Relaxed structures from a DFT study of an Al vacancy near the interface of pseudomorphic Al0.25Ga0.75N on GaN(0001)

They can include metastable forms and reference structures, such as a clean host or a free molecule. Learned potentials proposed many of the starting structures, and made any amorphous part.

A periodic cell (Al39Ga280N320, charge +2, net moment 1 μB), relaxed in HSE06:
639
Lattice="12.7344 11.0283 0 -12.7344 11.0283 0 0 0 25.7721" pbc="T T T"
N 6.366 7.344 0.64
N -0.004 1.833 0.709
N -4.778 4.587 0.706
N -1.591 4.587 0.708
N 1.59 4.587 0.711
N 4.777 4.59 0.702
N -6.368 7.345 0.665
N -3.182 7.347 0.709
N 0.004 7.346 0.663
N 3.191 7.345 0.691
N -11.146 10.101 0.71
N -7.964 10.1 0.713
N -4.773 10.1 0.713
N -1.591 10.101 0.71
N 1.599 10.1 0.702
N 4.782 10.096 0.683
N 7.95 10.096 0.683
N 11.133 10.1 0.702
N -9.553 12.859 0.67
N -6.368 12.859 0.717
N -3.184 12.859 0.67
N 0.002 12.861 0.709
N 3.187 12.857 0.656
N 6.366 12.86 0.696
N 9.545 12.857 0.656
N -4.779 15.619 0.702
N -1.592 15.616 0.711
N 1.589 15.615 0.708
N 4.776 15.616 0.706
N -3.194 18.374 0.691
N -0.006 18.374 0.663
N 3.18 18.376 0.709
Ga -3.186 3.663 1.333
Ga 3.182 3.663 1.339
Ga -4.781 6.43 1.335
Ga -1.586 6.429 1.337
Ga 1.59 6.43 1.334
Ga 4.781 6.429 1.335
Ga -6.368 9.177 1.339
Ga 0.003 9.178 1.336
Ga 3.188 9.182 1.34
Ga 6.366 9.174 1.331
Ga 9.544 9.182 1.34
Ga -11.142 11.942 1.34
Ga -7.967 11.94 1.343
Ga -4.77 11.94 1.343
Ga -1.595 11.942 1.34
Ga 1.599 11.943 1.334
Ga 4.772 11.941 1.327
Ga 7.96 11.941 1.327
Ga 11.133 11.943 1.334
Ga -3.184 14.691 1.339
Ga 3.184 14.691 1.333
Ga 6.366 14.698 1.345
Ga -4.783 17.457 1.335
Ga -1.592 17.459 1.334
Ga 1.584 17.458 1.337
Ga 4.778 17.458 1.335
Ga -0.005 20.206 1.336
Ga -0.003 3.669 1.351
Ga -9.555 9.183 1.351
Ga -3.182 9.183 1.351
Ga -6.368 14.696 1.35
Ga 0.001 14.697 1.351
N -3.184 3.669 3.288
N 0 3.673 3.3
N 3.184 3.671 3.292
N -4.778 6.43 3.291
N -1.589 6.431 3.291
N 1.593 6.432 3.288
N 4.778 6.431 3.287
N -9.554 9.187 3.301
N -6.368 9.185 3.294
N -3.183 9.187 3.301
N 0.002 9.185 3.29
N 3.186 9.185 3.29
N 6.366 9.182 3.283
N 9.546 9.185 3.29
N -11.143 11.945 3.294
N -7.962 11.945 3.297
N -4.774 11.945 3.297
N -1.594 11.945 3.294
N 1.594 11.944 3.288
N 4.773 11.941 3.282
N 7.959 11.941 3.282
N 11.138 11.944 3.288
N -6.368 14.702 3.299
N -3.187 14.7 3.292
N -0.002 14.701 3.3
N 3.182 14.697 3.288
N 6.366 14.699 3.295
N -4.781 17.459 3.287
N -1.595 17.46 3.288
N 1.586 17.459 3.291
N 4.775 17.459 3.291
N -0.004 20.213 3.29
Ga -0.003 1.833 3.932
Ga -4.776 4.592 3.928
Ga -1.594 4.592 3.93
Ga 1.593 4.593 3.932
Ga 4.774 4.592 3.934
Ga -6.368 7.348 3.934
Ga -3.184 7.347 3.931
Ga 0.001 7.349 3.934
Ga 3.184 7.348 3.931
Ga 6.366 7.349 3.936
Ga -11.147 10.106 3.932
Ga -7.96 10.105 3.934
Ga -4.777 10.105 3.934
Ga -1.59 10.106 3.932
Ga 1.593 10.106 3.928
Ga 4.776 10.105 3.928
Ga 7.956 10.105 3.928
Ga 11.139 10.106 3.928
Ga -9.553 12.863 3.937
Ga -6.368 12.862 3.935
Ga -3.184 12.863 3.937
Ga 0 12.862 3.932
Ga 3.184 12.862 3.93
Ga 6.366 12.86 3.925
Ga 9.548 12.862 3.93
Ga -4.776 15.621 3.934
Ga -1.595 15.621 3.932
Ga 1.591 15.62 3.93
Ga 4.773 15.62 3.928
Ga -3.187 18.377 3.931
Ga -0.004 18.377 3.934
Ga 3.181 18.376 3.931
N -0.002 1.837 5.888
N -4.776 4.595 5.884
N -1.592 4.595 5.886
N 1.593 4.596 5.888
N 4.775 4.596 5.89
N -6.368 7.352 5.888
N -3.183 7.351 5.887
N 0.002 7.352 5.889
N 3.185 7.351 5.887
N 6.366 7.352 5.89
N -11.146 10.109 5.888
N -7.961 10.11 5.889
N -4.776 10.11 5.889
N -1.591 10.109 5.888
N 1.593 10.108 5.885
N 4.776 10.108 5.884
N 7.957 10.108 5.884
N 11.139 10.108 5.885
N -9.552 12.867 5.892
N -6.368 12.867 5.891
N -3.185 12.867 5.892
N 0 12.865 5.888
N 3.183 12.865 5.885
N 6.366 12.864 5.882
N 9.549 12.865 5.885
N -4.777 15.624 5.89
N -1.595 15.624 5.888
N 1.59 15.623 5.886
N 4.774 15.623 5.884
N -3.187 18.38 5.887
N -0.004 18.38 5.889
N 3.181 18.38 5.887
Ga -3.184 3.676 6.521
Ga 0 3.676 6.524
Ga 3.183 3.677 6.528
Ga -4.776 6.433 6.521
Ga -1.592 6.433 6.523
Ga 1.593 6.433 6.526
Ga 4.774 6.433 6.528
Ga -9.553 9.19 6.524
Ga -6.368 9.19 6.524
Ga -3.184 9.19 6.524
Ga 0.001 9.19 6.524
Ga 3.183 9.19 6.525
Ga 6.366 9.191 6.526
Ga 9.549 9.19 6.525
Ga -11.145 11.947 6.525
Ga -7.96 11.947 6.527
Ga -4.777 11.947 6.527
Ga -1.592 11.947 6.525
Ga 1.591 11.946 6.523
Ga 4.775 11.947 6.521
Ga 7.957 11.947 6.521
Ga 11.141 11.946 6.523
Ga -6.368 14.705 6.529
Ga -3.185 14.705 6.528
Ga -0.002 14.705 6.524
Ga 3.182 14.705 6.521
Ga 6.366 14.704 6.519
Ga -4.777 17.461 6.528
Ga -1.595 17.461 6.526
Ga 1.589 17.461 6.523
Ga 4.773 17.461 6.521
Ga -0.003 20.219 6.524
N -3.183 3.68 8.478
N 0.002 3.68 8.484
N 3.185 3.681 8.486
N -4.775 6.437 8.478
N -1.59 6.437 8.481
N 1.594 6.436 8.485
N 4.775 6.436 8.487
N -9.553 9.194 8.483
N -6.368 9.194 8.481
N -3.184 9.194 8.483
N 0.001 9.193 8.482
N 3.184 9.192 8.485
N 6.366 9.194 8.484
N 9.548 9.192 8.485
N 1.59 11.949 8.48
N 4.774 11.95 8.479
N 7.958 11.95 8.479
N 11.142 11.949 8.48
N -11.143 11.95 8.483
N -7.96 11.951 8.485
N -4.777 11.951 8.485
N -1.594 11.95 8.483
N -6.368 14.709 8.49
N -3.187 14.709 8.486
N -0.004 14.708 8.484
N 3.181 14.708 8.478
N 6.366 14.708 8.478
N -4.778 17.465 8.487
N -1.597 17.465 8.485
N 1.588 17.465 8.481
N 4.773 17.465 8.478
N -0.003 20.221 8.482
Ga -0.001 1.84 9.116
Ga -4.775 4.6 9.111
Ga -1.592 4.6 9.114
Ga 1.594 4.6 9.12
Ga 4.774 4.6 9.124
Ga -6.368 7.355 9.111
Ga -3.183 7.354 9.114
Ga 0.001 7.355 9.116
Ga 3.184 7.354 9.122
Ga 6.366 7.356 9.119
Ga -11.146 10.113 9.116
Ga -7.96 10.112 9.116
Ga -4.777 10.112 9.116
Ga -1.591 10.113 9.116
Ga 1.591 10.113 9.118
Ga 4.774 10.114 9.116
Ga 7.958 10.114 9.116
Ga 11.141 10.113 9.118
Ga -9.552 12.87 9.117
Ga -6.368 12.869 9.121
Ga -3.185 12.87 9.117
Ga -0.002 12.868 9.116
Ga 3.181 12.871 9.11
Ga 6.366 12.87 9.111
Ga 9.551 12.871 9.11
Ga -4.777 15.628 9.124
Ga -1.596 15.628 9.12
Ga 1.59 15.628 9.114
Ga 4.772 15.628 9.111
Ga -3.187 18.383 9.122
Ga -0.004 18.384 9.116
Ga 3.181 18.382 9.114
N 0 1.842 11.076
N -4.773 4.604 11.07
N -1.591 4.604 11.074
N 1.598 4.604 11.084
N 4.775 4.606 11.09
N -6.368 7.358 11.067
N -3.181 7.355 11.074
N 0.006 7.358 11.075
N 3.188 7.356 11.087
N 6.366 7.361 11.082
N -11.149 10.116 11.077
N -7.959 10.116 11.076
N -4.778 10.116 11.076
N -1.588 10.116 11.077
N 1.592 10.115 11.08
N 4.775 10.119 11.079
N 7.957 10.119 11.079
N 11.14 10.115 11.08
N -9.551 12.874 11.076
N -6.368 12.872 11.084
N -3.186 12.874 11.076
N -0.002 12.87 11.076
N 3.18 12.874 11.068
N 6.366 12.872 11.072
N 9.551 12.874 11.068
N -4.777 15.634 11.09
N -1.6 15.632 11.084
N 1.589 15.632 11.074
N 4.77 15.633 11.07
N -3.191 18.384 11.087
N -0.008 18.386 11.075
N 3.178 18.383 11.074
Ga -3.183 3.684 11.704
Ga 0.001 3.683 11.699
Ga 3.186 3.68 11.719
Ga -4.777 6.442 11.706
Ga -1.587 6.441 11.71
Ga 1.594 6.442 11.718
Ga 4.78 6.442 11.722
Ga -9.554 9.195 11.697
Ga -6.368 9.193 11.708
Ga -3.183 9.195 11.697
Ga 0.001 9.194 11.712
Ga 3.184 9.196 11.706
Ga 6.366 9.201 11.707
Ga 9.548 9.196 11.706
Ga -11.141 11.954 11.711
Ga -7.963 11.952 11.712
Ga -4.774 11.952 11.712
Ga -1.595 11.954 11.711
Ga 1.592 11.956 11.708
Ga 4.771 11.961 11.704
Ga 7.961 11.961 11.704
Ga 11.14 11.956 11.708
Ga -6.368 14.71 11.712
Ga -3.188 14.708 11.719
Ga -0.003 14.711 11.699
Ga 3.18 14.712 11.704
Ga 6.366 14.716 11.69
Ga -4.782 17.471 11.722
Ga -1.596 17.47 11.718
Ga 1.585 17.47 11.71
Ga 4.775 17.47 11.706
Ga -0.003 20.222 11.712
N -9.556 9.197 13.649
N -3.181 9.197 13.649
N 6.366 14.723 13.641
N -3.18 3.656 13.668
N 0.006 3.685 13.652
N 3.193 3.654 13.691
N -4.803 6.463 13.67
N -1.552 6.461 13.676
N 1.577 6.462 13.691
N 4.818 6.466 13.702
N -6.368 9.162 13.672
N 0.005 9.163 13.679
N 3.19 9.195 13.668
N 6.366 9.18 13.676
N 9.542 9.195 13.668
N -11.112 11.973 13.677
N -7.99 11.97 13.677
N -4.747 11.97 13.677
N -1.625 11.973 13.677
N 1.62 11.973 13.674
N 4.743 11.982 13.671
N 7.989 11.982 13.671
N 11.112 11.973 13.674
N -6.368 14.714 13.674
N -3.196 14.682 13.691
N -0.008 14.714 13.652
N 3.178 14.684 13.668
N -4.821 17.494 13.702
N -1.58 17.49 13.691
N 1.55 17.489 13.676
N 4.801 17.491 13.67
N -0.008 20.191 13.679
Ga 0.001 1.848 14.284
Ga -4.775 4.608 14.279
Ga -1.586 4.605 14.284
Ga 1.593 4.601 14.291
Ga 4.781 4.608 14.304
Al -6.368 7.359 14.269
Ga -3.179 7.361 14.284
Al 0.009 7.361 14.278
Ga 3.196 7.361 14.305
Al 6.366 7.394 14.282
Ga -11.145 10.115 14.285
Ga -7.963 10.11 14.284
Ga -4.774 10.11 14.284
Ga -1.592 10.115 14.285
Ga 1.595 10.119 14.287
Ga 4.776 10.133 14.28
Ga 7.956 10.133 14.28
Ga 11.137 10.119 14.287
Al -9.549 12.871 14.276
Ga -6.368 12.866 14.287
Al -3.188 12.871 14.276
Ga -0.003 12.876 14.284
Al 3.177 12.884 14.264
Ga 6.366 12.892 14.272
Al 9.554 12.884 14.264
Ga -4.783 15.636 14.304
Ga -1.595 15.63 14.291
Ga 1.584 15.633 14.284
Ga 4.772 15.636 14.279
Ga -3.199 18.389 14.305
Al -0.011 18.389 14.278
Ga 3.177 18.389 14.284
N 0 1.881 16.245
N -4.801 4.593 16.238
N -1.55 4.589 16.244
N -6.368 7.357 16.167
N -3.171 7.392 16.244
N 0.028 7.357 16.18
N 6.366 7.45 16.216
N -11.124 10.097 16.247
N -7.995 10.091 16.245
N -4.742 10.091 16.245
N -1.613 10.097 16.247
N -9.547 12.877 16.177
N -6.368 12.9 16.249
N -3.19 12.877 16.177
N -0.003 12.909 16.245
N 3.174 12.89 16.161
N 6.366 12.933 16.23
N 9.558 12.89 16.161
N 1.548 15.617 16.244
N 4.798 15.621 16.238
N -0.03 18.386 16.18
N 3.168 18.42 16.244
N 1.573 4.587 16.255
N 4.821 4.612 16.293
N 3.233 7.386 16.299
N 1.638 10.097 16.252
N 4.747 10.133 16.25
N 7.985 10.133 16.25
N 11.094 10.097 16.252
N -4.824 15.64 16.293
N -1.575 15.616 16.255
N -3.235 18.414 16.299
Ga -3.177 3.69 16.84
Al 0.005 3.684 16.842
Ga 3.186 3.674 16.847
Ga -1.57 6.446 16.844
Ga -4.778 6.45 16.842
Al -9.561 9.192 16.84
Ga -6.368 9.183 16.844
Al -3.176 9.192 16.84
Ga 0.012 9.19 16.845
Al 3.203 9.208 16.838
Al 9.529 9.208 16.838
Ga -7.969 11.944 16.846
Ga -4.768 11.944 16.846
Ga -11.139 11.955 16.843
Ga -1.598 11.955 16.843
Ga 1.6 11.964 16.838
Ga 4.763 12.005 16.827
Ga 7.968 12.005 16.827
Ga 11.132 11.964 16.838
Ga -3.188 14.702 16.847
Al -0.007 14.712 16.842
Ga 3.175 14.719 16.84
Al 6.366 14.735 16.831
Ga 1.568 17.474 16.844
Ga 4.775 17.478 16.842
Ga -0.014 20.218 16.845
Ga 1.609 6.442 16.855
Ga 4.854 6.469 16.859
Ga 6.366 9.29 16.903
Al -6.368 14.687 16.853
Ga -4.856 17.497 16.859
Ga -1.612 17.47 16.855
N 0.017 3.684 18.738
N -9.572 9.187 18.734
N -3.165 9.187 18.734
N 3.271 9.198 18.733
N 9.461 9.198 18.733
N -6.368 14.639 18.745
N -0.019 14.713 18.738
N 6.366 14.738 18.725
N 3.2 3.644 18.81
N -3.174 3.656 18.8
N -4.797 6.465 18.801
N -1.521 6.459 18.803
N 1.657 6.463 18.82
N -6.368 9.152 18.803
N 0.039 9.155 18.804
N -8.001 11.947 18.805
N -4.736 11.947 18.805
N -11.118 11.965 18.802
N -1.619 11.965 18.802
N 1.632 11.971 18.798
N 4.745 12.015 18.784
N 7.987 12.015 18.784
N 11.1 11.971 18.798
N -3.203 14.672 18.81
N 3.172 14.684 18.8
N -1.66 17.491 18.82
N 1.519 17.487 18.803
N 4.795 17.493 18.801
N -0.042 20.183 18.804
N 5.132 6.458 18.964
N -5.134 17.487 18.964
Ga 4.868 10.156 19.329
Ga 7.864 10.156 19.329
Ga -0.003 1.848 19.407
Ga -4.776 4.608 19.404
Ga -1.574 4.599 19.408
Ga 1.598 4.59 19.419
Al -6.368 7.352 19.404
Ga -3.164 7.359 19.405
Al 0.041 7.356 19.407
Ga -11.156 10.1 19.406
Ga -7.977 10.084 19.409
Ga -4.759 10.084 19.409
Ga -1.58 10.1 19.406
Ga 1.629 10.12 19.404
Ga 11.102 10.12 19.404
Al -9.556 12.845 19.409
Ga -6.368 12.803 19.42
Al -3.181 12.845 19.409
Ga 0 12.876 19.407
Al 3.178 12.888 19.4
Ga 6.366 12.922 19.391
Al 9.554 12.888 19.4
Ga -1.601 15.619 19.419
Ga 1.571 15.628 19.408
Ga 4.774 15.636 19.404
Al -0.043 18.385 19.407
Ga 3.162 18.387 19.405
Ga 4.813 4.477 19.452
Ga 3.247 7.413 19.451
Ga -4.815 15.506 19.452
Ga -3.249 18.442 19.451
N 6.366 6.868 19.567
N 6.366 7.151 20.952
N -6.368 7.344 21.293
N 0.018 7.344 21.293
N 4.764 10.071 21.295
N 7.968 10.071 21.295
N -9.557 12.844 21.296
N -3.18 12.844 21.296
N 3.186 12.861 21.288
N 6.366 12.907 21.348
N 9.546 12.861 21.288
N -0.02 18.372 21.293
N -0.006 1.867 21.363
N 4.807 4.516 21.379
N -4.806 4.575 21.36
N -1.556 4.571 21.363
N 1.565 4.565 21.37
N -3.174 7.381 21.362
N 3.205 7.377 21.37
N -11.125 10.078 21.362
N -7.999 10.072 21.365
N -4.738 10.072 21.365
N -1.611 10.078 21.362
N 1.644 10.083 21.355
N 11.088 10.083 21.355
N -6.368 12.867 21.372
N 0.003 12.895 21.363
N -4.809 15.544 21.379
N -1.567 15.594 21.37
N 1.554 15.6 21.363
N 4.804 15.603 21.36
N -3.208 18.405 21.37
N 3.171 18.409 21.362
Ga 4.746 6.361 21.937
Ga 6.366 9.217 21.896
Ga 4.772 11.961 21.949
Ga 7.96 11.961 21.949
Ga -4.748 17.39 21.937
Ga 3.161 3.626 21.989
Ga -3.185 3.668 21.968
Al -0.005 3.666 21.974
Ga -4.781 6.435 21.969
Ga -1.578 6.432 21.97
Ga 1.579 6.422 21.977
Al -9.561 9.178 21.972
Ga -6.368 9.169 21.972
Al -3.175 9.178 21.972
Ga 0.011 9.174 21.968
Al 3.196 9.19 21.957
Al 9.536 9.19 21.957
Ga -11.147 11.934 21.973
Ga -7.975 11.923 21.98
Ga -4.762 11.923 21.98
Ga -1.59 11.934 21.973
Ga 1.603 11.948 21.968
Ga 11.129 11.948 21.968
Al -6.368 14.647 22.002
Ga -3.163 14.654 21.989
Al 0.003 14.694 21.974
Ga 3.183 14.697 21.968
Al 6.366 14.711 21.966
Ga -1.581 17.45 21.977
Ga 1.576 17.46 21.97
Ga 4.778 17.464 21.969
Ga -0.014 20.203 21.968
N 6.366 9.104 23.836
N 3.192 9.182 23.841
N 9.54 9.182 23.841
N -3.186 3.628 23.921
N 3.181 3.623 23.932
N 0 3.668 23.863
N -4.808 6.447 23.923
N -1.552 6.445 23.923
N 1.566 6.444 23.922
N 4.826 6.438 23.871
N -6.368 9.143 23.926
N 0.008 9.142 23.92
N -9.558 9.181 23.863
N -3.179 9.181 23.863
N 4.745 11.948 23.901
N 7.987 11.948 23.901
N -11.113 11.957 23.926
N -7.998 11.954 23.931
N -4.739 11.954 23.931
N -1.623 11.957 23.926
N 1.628 11.958 23.919
N 11.104 11.958 23.919
N -6.368 14.681 23.876
N -3.184 14.652 23.932
N -0.002 14.696 23.863
N 3.183 14.656 23.921
N 6.366 14.697 23.857
N -4.828 17.466 23.871
N -1.569 17.472 23.922
N 1.549 17.474 23.923
N 4.806 17.475 23.923
N -0.011 20.171 23.92
Ga -0.004 1.835 24.533
Ga -4.781 4.587 24.529
Ga -1.589 4.585 24.531
Ga 1.583 4.582 24.538
Ga 4.78 4.572 24.531
Al -6.368 7.344 24.54
Ga -3.181 7.349 24.531
Al 0.003 7.345 24.54
Al 6.366 7.331 24.522
Ga 3.19 7.351 24.516
Ga -11.144 10.096 24.532
Ga -7.968 10.091 24.535
Ga -4.769 10.091 24.535
Ga -1.593 10.096 24.532
Ga 1.6 10.1 24.526
Ga 4.773 10.093 24.508
Ga 7.959 10.093 24.508
Ga 11.132 10.1 24.526
Al -9.555 12.849 24.549
Ga -6.368 12.844 24.545
Al -3.182 12.849 24.549
Ga 0.001 12.863 24.533
Al 3.185 12.857 24.532
Ga 6.366 12.866 24.52
Al 9.547 12.857 24.532
Ga -4.782 15.6 24.531
Ga -1.586 15.61 24.538
Ga 1.587 15.613 24.531
Ga 4.778 15.616 24.529
Ga -3.192 18.379 24.516
Al -0.005 18.374 24.54
Ga 3.179 18.377 24.531
